Zn impurity at the Σ5 (210)[001] symmetric tilt grain boundary in face-centered cubic Ir, Ir substitutional site, 1.2 Å off the boundary plane, 1 solute/0.83 nm² by r2SCAN meta-GGA (remark: this method missed its lab check) → segregation energy relative to a substitutional site in bulk Ir (negative = favorable segregation) -0.37 eV